Calculated properties

We ran PBEsol on r2SCAN geometries on Be on Sc's site in ScAl (Pm-3m) (remark: not checked against measurements; may not be converged with the cell's size) and found that its Be impurity formation energy, referenced to bulk Be and bulk Sc is 1.68 eV. When tungsten at the hafnium position ($\mathrm{W_{Hf}}$) in HfC (Fm$\bar{3}$m) is calculated with RPBE on r2SCAN geometries (remark: not checked against measurements), the W impurity formation energy, referenced to bulk W and bulk Hf is 1.82 eV. When an In atom dissolved interstitially in amorphous Zr$_{41}$Si$_{11}$N$_{48}$ (relaxation started from the biggest holes in the network, averaged over sites) is calculated with r²SCAN (remark: not checked against measurements; a learned potential made the glass; the glass settled further at some sites), the heat of solution relative to bulk In is 1.46 eV. When palladium at the silicon position ($\mathrm{Pd_{Si}}$) in TiSi (Pnma) is calculated with r²SCAN (remark: not checked against measurements), the Pd impurity formation energy, referenced to bulk Pd and bulk Si is 1.19 eV. We ran DD-PBE0 on r2SCAN geometries on an interstitial Ge in organosilicate glass (SiCOH), CH3/Si = 1/3 (charge 0 e, most stable site in each amorphous cell, cell-averaged) (remark: not checked against measurements; the glass is a bond-switching model) and found that its incorporation energy relative to an isolated Ge atom is -1.55 eV. We ran PBEsol on r2SCAN geometries on substitutional iridium ($\mathrm{Ir_{Ag}}$) in Ag (Fm$\bar{3}$m) (remark: not checked against measurements) and found that its dissolution energy of Ir, referenced to bulk Ir is 1.26 eV. When cobalt at the niobium position ($\mathrm{Co_{Nb}}$) in NbAl$_{3}$ (I4/mmm) (chemical-potential range limited by precipitation of the pure elements or by vacancies forming spontaneously, without other compounds as competing phases) is calculated with r²SCAN (remark: not checked against measurements), the defect formation energy of dissolved Co, Nb-rich chemical potentials, bulk Co reference is 1.97 eV and the defect formation energy of dissolved Co, Al-rich chemical potentials, bulk Co reference is 0.04 eV. When iron at the nitrogen position ($\mathrm{Fe_{N}}$) in VN (P$\bar{6}$m2) is calculated with optB86b-vdW on r2SCAN geometries (remark: not checked against measurements), the Fe impurity formation energy, referenced to bulk Fe and N$_{2}$ is 7.81 eV. When N bound to the Ni vacancy in NiSi$_{2}$ (Fm$\bar{3}$m) (N coordinated by 3 Si, vacancy formation energy included, N referenced to N$_{2}$ gas and removed Ni to elemental Ni) is calculated with r2SCAN+rVV10 on rescaled r2SCAN geometries (remark: not checked against measurements), the dissolution energy neglecting zero-point vibrations is 2.71 eV and the zero-point-corrected dissolution energy (zero-point term from r²SCAN) is 2.74 eV. We ran optB86b-vdW on r2SCAN geometries on interstitial iridium ($\mathrm{Ir_{i}}$) in W$_{2}$C (P$\bar{3}$1m) (remark: not checked against measurements) and found that its dissolution energy of Ir, referenced to bulk Ir is 4.68 eV. We ran RPBE on r2SCAN geometries on an Nb atom dissolved interstitially in amorphous W$_{2}$C (relaxation started from the biggest holes in the network, averaged over sites) (remark: not checked against measurements; a learned potential made the glass; an estimate, as the glass settled further at some sites) and found that its heat of solution relative to bulk Nb is 0.25 eV. When an Mo atom dissolved interstitially in amorphous ZrO$_{2}$ (charge state +1, E$_{F}$ at midgap, averaged over the lowest-energy site of each cell) is calculated with r2SCAN+rVV10 on r2SCAN geometries (remark: not checked against measurements; a learned potential made the glass; charge or spin leaves the guest in some cells), the heat of solution relative to bulk Mo is 1.65 eV and the incorporation energy relative to an isolated Mo atom is -4.34 eV.